amorphous SiO2 with 4.1×10¹⁴ OH/cm², reaction O-H* + HfCp2Me2 → O-Hf(C5H5)2Me* + CH4 (HfCp2Me2 = bis(cyclopentadienyl)dimethylhafnium) at a full inhibitor layer of acetic acid (bound by AcOH + OH* → C2H3O2* + H2O; 3.4 per nm²), 1.45 nm² supercell
functional: r2SCAN+rVV10
remark: one patch of a glass that a learned potential made; the slab has a lower form
Bader charge of the reacting O atom at the transition state: -1.53 e
Bader charge of the reacting H atom at the transition state: 0.50 e
Bader charge of the reacting Hf atom at the transition state: 2.24 e
Bader charge of the reacting C atom at the transition state: -0.53 e

amorphous Al2O3 with 7.2×10¹⁴ OH/cm², reaction [C2H3O2]* + Ru(tmm)(CO)3 → [C2H3O2]Ru(tmm)(CO)2* + CO (Ru(tmm)(CO)3 = tricarbonyl(trimethylenemethane)ruthenium) at a full inhibitor layer of acetic acid (bound by AcOH + OH* → C2H3O2* + H2O; 5.4 per nm²), less one molecule per cell,, 1.11 nm² supercell
functional: r2SCAN+rVV10
remark: an unconfirmed saddle; one patch of a glass that a learned potential made; the reference layer relaxed to a lower form; the slab has a lower form
Bader charge of the reacting O atom at the transition state: -1.23 e
Bader charge of the reacting Ru atom at the transition state: 0.91 e
Bader charge of the reacting C atom at the transition state: 1.16 e

amorphous HfO2 with 6.7×10¹⁴ OH/cm², reaction HfCl4 → HfCl3* + Cl* at a full inhibitor layer of benzenethiol (bound by PhSH + OH* → C6H5S* + H2O; 4.2 per nm²), less one molecule per cell,, 1.19 nm² supercell
functional: r2SCAN+rVV10
remark: one patch of a glass that a learned potential made
Bader charge of the reacting O atom at the transition state: -1.40 e
Bader charge of the reacting Cl atom at the transition state: -0.72 e